Computed values

[HSE06+D3(BJ)] monoclinic SnTiSe4 [C2/m, monoclinic]: N(E) within ~0.4 eV of EF = 0.193 states/eV per atom
[MS-PBEl] rhombohedral Ga2ZnCuZr2Hf2 [R3m, rhombohedral], 4:4 superlattice: N(E) within ~0.4 eV of EF = 0.641 states/eV per atom
[vdW-DF-cx] CaAu3Ga [I4mm]: N(E) within ~0.4 eV of EF = 0.389 states/eV per atom
[GGA-PBEsol] ZrTaCo [Fmmm]: N(E) within ~0.4 eV of EF = 1.037 states/eV per atom
[HSE] Mn [Im-3m]: N(E) within ~0.4 eV of EF = 0.973 states/eV per atom
[SCAN] orthorhombic ordered Cu2GeSe1.5S1.5 [Pmm2, orthorhombic], 1:1 superlattice: N(E) within ~0.4 eV of EF = 0.160 states/eV per atom
[HSE] orthorhombic TiTaSi2 [Pmc21, orthorhombic], 2:2 superlattice: N(E) within ~0.4 eV of EF = 0.392 states/eV per atom
[LDA] Pt2In3Ga [Pn-3m] (remark: doubtful): N(E) within ~0.4 eV of EF = 0.372 states/eV per atom
[GGA-PBEsol] orthorhombic Fe2W2ScLa [Pmna, orthorhombic], 2:2 superlattice: N(E) within ~0.4 eV of EF = 1.054 states/eV per atom, spin polarisation of the electronic states near the Fermi level = -5.01 %, maximum site-projected spin moment = 0.596 Bohr magnetons
[r2SCAN+rVV10] zinc-blende GaBi [F-43m]: N(E) within ~0.4 eV of EF = 0.092 states/eV per atom
[GGA-PBEsol] TaNbV2Cr2 [P-4m2], 2 + 2 superlattice: N(E) within ~0.4 eV of EF = 0.635 states/eV per atom
[BEEF-vdW] rhombohedral Mo2Ti2Nb3 [R-3m, rhombohedral]: N(E) within ~0.4 eV of EF = 1.254 states/eV per atom
[GGA-PBEsol] orthorhombic PbSiGe6C2 [Pmm2, orthorhombic], 2:2 superlattice (remark: doubtful): N(E) within ~0.4 eV of EF = 0.211 states/eV per atom
[LAK] Ta2GaC [R3m]: N(E) within ~0.4 eV of EF = 0.286 states/eV per atom
[HSE] orthorhombic Co2RuFeSc8 [P21212, orthorhombic], 2:2 superlattice: N(E) within ~0.4 eV of EF = 0.681 states/eV per atom
[TPSS] tetragonal AgCuTh2P2O2 [P-4m2, tetragonal]: N(E) within ~0.4 eV of EF = 0.043 states/eV per atom
[AM05] monoclinic ordered Mg0.5Cd0.5Te0.5Se0.5 [Cm, monoclinic], 2:2 superlattice: N(E) within ~0.4 eV of EF = 0.123 states/eV per atom
[HSE] rhombohedral ordered In2Se0.5S0.5 [R3m, rhombohedral], 1:1 superlattice: N(E) within ~0.4 eV of EF = 0.284 states/eV per atom
[r2SCAN+SOC] HfVSe4 [P-3m1], 2 + 2 superlattice: N(E) within ~0.4 eV of EF = 0.405 states/eV per atom, maximum site-projected spin moment = 1.454 Bohr magnetons, magnitude of the largest atomic orbital magnetic moment = 0.034 Bohr magnetons
[r²SCAN] orthorhombic ZnAuSr [Pnma, orthorhombic]: N(E) within ~0.4 eV of EF = 0.551 states/eV per atom
[MVS] cubic Hf3Si [Pm-3n, cubic]: N(E) within ~0.4 eV of EF = 0.965 states/eV per atom
[r²SCAN] rhombohedral Au2W3Ta3 [R-3, rhombohedral], 2:2 superlattice: N(E) within ~0.4 eV of EF = 0.841 states/eV per atom
[mBEEF] tetragonal WTaN [P4/nmm, tetragonal]: N(E) within ~0.4 eV of EF = 0.264 states/eV per atom
[LDA] tetragonal Ti2ON [P4/mmm, tetragonal]: N(E) within ~0.4 eV of EF = 0.553 states/eV per atom